Calculated properties

Calculations on the interface between Pd(111) and TiO$_{2}$(001) (anatase type) with r2SCAN+rVV10 with HSE06 band edges yield a Schottky barrier height for electrons of 0.66 eV. In experiments on Pd on TiO2, the Schottky barrier for electrons is 0.67 eV (initial value in air, before hydrogen exposure).

Calculations on the interface between W(110) and ilmenite-structured ZnTiO$_{3}$(0001) with r2SCAN+rVV10 (remark: this method failed a lab check: a work of adhesion's change between two substrates) yield an interfacial work of separation of 1.59 J m-2, an adhesion energy W$_{ad}$ (capped at twice the metal's surface energy) of 1.59 J m-2 and a contact angle θ of 126 deg.

With r2SCAN+rVV10 with HSE06 band edges, we obtain for a Ni(110) contact to 1L arsenene (remark: the sheet didn't stay whole; this method failed a lab check: a barrier's change between two contacts, against spectra) a Schottky barrier height for electrons of 1.241 eV and a Schottky barrier height for holes of 0.863 eV.

Calculations on Si(100) covered by TiSi, with segregated Ca with r2SCAN with HSE06 band edges (remark: this method failed its lab check) yield a Schottky barrier height for electrons of 0.32 eV and a Schottky barrier height for holes of 0.80 eV.

With r2SCAN+rVV10 with HSE06 band edges, we obtain for the interface between Au(111) and BaO-terminated cubic perovskite-structured BaZrO$_{3}$(001) a Schottky barrier height for electrons of 3.13 eV.

With r2SCAN+rVV10, we obtain for P-6m2 NbN(10-10) on R-3 In6WO12(11-20) a minimum atom–atom distance between film and substrate of 1.91 Å and an interfacial dipole energy of 1.66 eV.

Calculations on I4/mmm SrO2(001) on Fd-3m Si(100) with r2SCAN+rVV10 yield an interfacial work of separation of 3.76 J m-2, a minimum atom–atom distance between film and substrate of 1.58 Å and an interfacial dipole energy of -1.02 eV.

Calculations on a-SiO$_{2}$ covered by LuZr with r²SCAN (remark: a learned potential made the glass) yield a metal gate effective work function of 3.325 eV, an electrode work function (WF) after interface cleavage of 2.943 eV and a work of separation W$_{sep}$ without relaxation of 3.436 J m-2.

Calculations on tetragonal PdHg(111) on cubic CaO(100) with r2SCAN+rVV10 (remark: this method failed a lab check: work of separation) yield an interfacial work of separation of 0.98 J m-2.

Calculations on c-BN(110) covered by BeCu with r2SCAN with HSE06 band edges (remark: this method failed its lab check) yield a Schottky barrier height for electrons of 2.87 eV and a Schottky barrier height for holes of 2.92 eV.

With r2SCAN+rVV10, we obtain for P63/mmc Ti(10-11) on P4/mmm MnGa(001) a minimum atom–atom distance between film and substrate of 2.73 Å.

With r2SCAN+rVV10 with HSE06 band edges, we obtain for palmierite-type Ba$_{3}$V$_{2}$O$_{8}$(01-12) contacted by monoclinic CuAl(001) (remark: this method failed a lab check: a barrier's change between two metals on one substrate) a Schottky barrier height for electrons of 0.82 eV and a Schottky barrier height for holes of 4.52 eV.

Calculations on SiGe(110) covered by ZrOs with r²SCAN yield an interface energy of 0.33 J m-2.

Calculations on BeTe(110) covered by ZrSi with r2SCAN with HSE06 band edges (remark: this method failed a lab check: a barrier's change between two contacts on one III–V crystal; this method failed a lab check: a barrier's change between two nitrides or other such compounds on Si or Ge) yield a Schottky barrier height for electrons of 1.29 eV and a Schottky barrier height for holes of 1.12 eV.

With r²SCAN, we obtain for CdS(0001) covered by VSi$_{2}$ an interface energy of 1.25 J m-2.

Calculations on a-ZrO$_{2}$ covered by crystalline W with r2SCAN with HSE06 band edges (remark: a learned potential made the glass; doubtful) yield a Schottky barrier height for holes of 3.874 eV.

Calculations on the β-Ga$_{1.75}$Al$_{0.25}$O$_{3}$–β-Al$_{1.25}$In$_{0.5}$Ga$_{0.25}$O$_{3}$ heterointerface, coherently strained to (−201)-oriented β-Ga$_{2}$O$_{3}$ with a dielectric-dependent hybrid+SOC (remark: this method failed a lab check: barrier for holes) yield a valence band discontinuity ΔE$_{v}$ (positive if higher in the first layer) of -0.120 eV.

Calculations on hexagonal Ti$_{2}$AlC(0001) on orthorhombic SrCaGe(001) with r2SCAN+rVV10 yield a minimum atom–atom distance between film and substrate of 2.69 Å and an interfacial dipole energy of 2.58 eV.

With r2SCAN+rVV10, we obtain for hexagonal Nb$_{4}$AlC$_{3}$(0001) on bcc Nb(110) an interfacial work of separation of 4.85 J m-2, a minimum atom–atom distance between film and substrate of 2.89 Å and a ΔΦ (film relative to the substrate) of -0.12 eV.

Calculations on Fm-3m LaN(100) on P4/nmm LaOF(001) with r2SCAN+rVV10 yield an interfacial work of separation of 0.66 J m-2, a minimum atom–atom distance between film and substrate of 2.54 Å and an interfacial dipole energy of -0.28 eV.

Calculations on the interface between Zr(0001) and fluorite-structured CaF$_{2}$(110) with r2SCAN+rVV10 yield a separation between the metal and substrate slabs of 2.44 Å.

With r2SCAN+rVV10, we obtain for the interface between TiAl(101) and GeO$_{2}$(110) (rutile type) a separation between the metal and substrate slabs of 1.74 Å.

Calculations on Fm-3m CaO(100) on F-43m ZnS(100) with r2SCAN+rVV10 yield an interfacial work of separation of 0.91 J m-2, a minimum atom–atom distance between film and substrate of 1.96 Å and an interfacial dipole energy of -2.23 eV.

With r2SCAN+rVV10 with HSE06 band edges, we obtain for P-4m2 InGaSb2(100) [zincblende (110)] on F-43m InAs(110) (remark: not checked against measurements) a valence band discontinuity ΔE$_{v}$ (positive if higher in the film) of 0.66 eV and a conduction band discontinuity ΔE$_{c}$ (positive if higher in the film) of 0.49 eV.